Calculated properties

compound; space group; method; remark; result
KTiOF3; Ama2; r²SCANh; -; "theoretical E_g^dir 5.33 eV; crystal density 2.95 g cm⁻³; energy relative to the most stable decomposition products 56 meV per atom"
SrFe2O4 (strontium iron oxide); Pnma; DFT-HSE06; -; theoretical E_g^dir 2.91 eV
ZnBe15O16; P-4m2; DFT-HSE06; -; theoretical E_g^dir 4.94 eV
Ag2Cr3Hf4Si3O24; P1; DFT-HSE06; -; theoretical E_g^dir 1.74 eV
BiMgGaS4; P4/nnc; DFT-HSE06; -; theoretical E_g^dir 2.27 eV
CaCo3O(PO4)3; P2_1/m; r²SCAN+U; -; theoretical E_g^dir 1.12 eV
In2Ga3O6N; Imm2; DFT-HSE06; -; "theoretical E_g^dir 2.59 eV; bandgap calculated with spin–orbit coupling (SOC) 2.50 eV"
KSr3Cd2Ga3Ge18; R3; DFT-HSE06; -; theoretical E_g^dir 0.49 eV
PbNd2S4; I-42d; DFT-HSE06; 4f levels left out; theoretical E_g^dir 2.97 eV
Ga4Hf5O16 (gallium hafnium oxide); C2/m; DFT-HSE06; -; "theoretical E_g^dir 5.26 eV; bandgap calculated with spin–orbit coupling (SOC) 5.26 eV"
KGeSb; R3m; DFT-HSE06; -; theoretical E_g^dir 0.91 eV
Ba2Te7O16; P1; DFT-HSE06; -; "theoretical E_g^dir 4.16 eV; bandgap calculated with spin–orbit coupling (SOC) 4.01 eV"